Computed values

## alpha-cristobalite SiO$_{2}$ (101) surface carrying 4.9 × 10¹⁴ single silanols/cm², band of the wag of CH2 bonded to C and O (the higher in wavenumber of 2 such; one mode per cell) at the reacting site after the step O-HfCl3* + glycol → O-HfCl2(OCH2CH2OH)* + HCl (earlier: HfCl4 binds at O-H and loses Cl as HCl), cell covering 1.6 square nanometres
rev-vdW-DF2 results
remark: not checked against measurements; the product may have lower forms
per-cell infrared absorption intensity for light polarized normal to the surface: 0.9 km/mol

## β-Si$_{3}$N$_{4}$(0001) surface terminated with 6.0 NH$_{2}$ and 6.0 NH per nm², band of the symmetric Si-N stretch of N bonded to Hf and two Si (one mode per cell) at the reacting site before the step N-H* + N-Hf(NH2)3* → (N)2Hf(NH2)2* + NH3 (earlier: HfCl4 binds at N-H and loses Cl as HCl, then NH3 replaces the grafted group's Cl with NH2, releasing HCl (three times)), cell covering 1.5 square nanometres
rev-vdW-DF2 results
remark: not checked against measurements
per-cell infrared absorption intensity for light polarized normal to the surface: 51 km/mol